When the gas-phase reaction Ir(tfac)3 → Ir(tfac)2 + tfac (tfac: trifluoroacetylacetonato) is calculated with a collision-limit estimate on ωB97M(2)//PBE0-D3(BJ) (remark: not checked against measurements), the log10 of an upper bound on the high-pressure rate constant in s⁻¹ (200 °C) is -16.2, the log10 of an upper bound on the high-pressure rate constant in s⁻¹ (300 °C) is -9.5 and the log10 of an upper bound on the high-pressure rate constant in s⁻¹ (400 °C) is -4.9.
We ran transition-state theory on rev-vdW-DF2//r2SCAN+rVV10 on the reaction RuO4 → RuO3* + O* at a full inhibitor layer of ethanol (bound by EtOH → C2H5O* + ½ H2; 5.7 per nm²), less one molecule per cell, on bare Ru(0001) (1.57 nm² cell, gas at 10 Pa) (remark: not checked against measurements; an unconfirmed saddle; other bonds change too; the inhibitors move aside, over an unknown barrier; with estimated vibrations) and found that its log10 of the reverse rate constant in s⁻¹ (250 °C) is 9.4 and its log10 of the reaction probability per collision (250 °C) is 0.0.
When the ligand transfer O* + SF4 → O-SF3* + F*, which hands F to a top W atom (originally bonded to 5 O) on bare monoclinic WO3(001) (1.08 nm² cell) is calculated with ωB97M-V//r2SCAN+rVV10 (remark: not checked against measurements), the adsorption energy before reaction (negative if bound) is -0.94 eV, the reaction energy (from the separated reactants to the product) is -0.16 eV and the reaction energy (from the separated reactants to the product, at the best site found) is -0.26 eV.
We ran r2SCAN-D4//ωB97X-D3(BJ) on the Fe(CO)2⁺ + Cl + 2e⁻ channel in electron ionization of gaseous FeCl(CO)2 (remark: not checked against measurements; a ground state's spin is unsure) and found that its thermochemical threshold energy at 0 K is 11.01 eV.